{"compound": "BiSiTe3", "space_group": "R-3, rhombohedral", "method": "r2SCAN+D4", "mean atomic volume [Å³/atom]": 34.0}
{"compound": "Ta2Si2CN4", "space_group": "P-6m2, hexagonal", "method": "r2SCAN+rVV10", "maximum atomic magnetic moment μ_max [μB]": 0.24, "net magnetization [T]": 0.00, "energy of the lowest non-ferromagnetic order relative to the ferromagnetic state [meV per magnetic atom]": -10.3}
{"compound": "Au2Be2Pb", "space_group": "I4/mmm, tetragonal", "method": "r2SCAN", "magnetic moment [μB/atom]": 0.00}
{"compound": "LaMgPd", "space_group": "P-62m", "method": "r2SCAN", "magnetic moment [μB/atom]": 0.00}
{"compound": "AlSbO3", "space_group": "R-3", "method": "HSE06", "calculated minimum direct band gap [eV]": 4.74}
{"compound": "Hf3Nb4Ag", "space_group": "P4/mmm", "method": "r2SCAN", "E_form [eV atom⁻¹]": 0.00}
{"compound": "NiGe3P4", "space_group": "I-42m, tetragonal", "method": "r2SCAN", "mass density [g/cm3]": 4.42, "formation energy with respect to competing phases [meV atom⁻¹]": 7, "cohesive energy [eV atom⁻¹]": 3.90}
{"compound": "BaCN2", "space_group": "I4/mcm", "method": "r2SCAN", "calculated minimum direct band gap [eV]": 3.23}
{"compound": "NaCa4Pb13Sb2", "space_group": "P4/m", "method": "r2SCAN, from the optical spectrum", "Drude plasma frequency [eV]": 4.22}
{"compound": "Ba3ZnMoO7", "space_group": "Cmcm, orthorhombic", "method": "r2SCAN", "magnetic moment [μB/atom]": 0.00}
{"compound": "Ca2AsBr", "space_group": "R-3m, rhombohedral", "method": "HSE06+D3", "magnetic moment [μB/atom]": 0.00}
{"compound": "CeFePN", "space_group": "P4/nmm", "method": "r2SCAN", "E_form [eV atom⁻¹]": -1.17}
{"compound": "Li2Hf3ON4", "space_group": "Immm, orthorhombic", "method": "r2SCAN", "magnetic moment [μB/atom]": 0.00}
{"compound": "antimony telluride iodide", "space_group": "Pnma, orthorhombic", "method": "HSE06", "calculated E_g [eV]": 1.48, "measured": "SbTeI (phase not stated): optical gap = 1.28 eV (in the basal plane, light polarised E perpendicular to c)"}
{"compound": "RhBr3", "space_group": "C2/m", "method": "DD-r2SCANH with spin-orbit coupling", "calculated E_g [eV]": 2.73}
{"compound": "2H-LiNbSe2", "method": "r2SCAN", "mass density [g/cm3]": 5.87, "cohesive energy [eV atom⁻¹]": 4.51}
{"compound": "Na2Te5", "space_group": "P-1, triclinic", "method": "r2SCAN+rVV10", "magnetic moment [μB/atom]": 0.00}
{"compound": "zinc-blende magnesium selenide", "method": "r2SCAN+rVV10", "frequency of the lowest Γ-point optical mode [cm^-1]": 277, "maximum phonon frequency ω_max at Γ (with NAC) [cm^-1]": 345, "average polar-mode frequency ⟨ω⟩ [cm^-1]": 277}
{"compound": "TiS3", "space_group": "P21/m", "method": "r2SCAN", "mass density [g/cm3]": 3.10, "formation energy with respect to competing phases [meV atom⁻¹]": -8, "cohesive energy [eV atom⁻¹]": 4.52, "measured": "density = 3.22 g/cm³ (pycnometry)"}
{"compound": "LiSbO3", "space_group": "C2/m", "method": "r2SCAN", "r2SCAN high-frequency relative permittivity": 3.26}
{"compound": "Rb2AgNbTe4", "space_group": "Fddd, orthorhombic", "method": "HSE06", "calculated E_g [eV]": 1.81}
{"compound": "PbICl", "space_group": "P4/nmm", "method": "r2SCAN+rVV10", "lowest optical phonon frequency [cm^-1]": 13, "maximum phonon frequency ω_max at Γ (with NAC) [cm^-1]": 221}
{"compound": "Li3TmCuO4", "space_group": "P-1, triclinic", "method": "PBEsol", "mean atomic volume [Å³/atom]": 10.2}
{"compound": "CsCu4S3", "space_group": "P4/mmm, tetragonal", "method": "r2SCAN", "r2SCAN electron-phonon resistivity at 300 K in the lowest-resistivity direction [μΩ cm]": 68.95}